{"formula": "Cu3In2FeS6 (copper indium iron sulfide)", "sg": "C2, monoclinic", "xc": "PBEsol", "remark": "not the ground state; doubtful", "mixing energy relative to CuInS2 and CuFeS2 in the P-4m2 structure [meV atom⁻¹]": 5.516}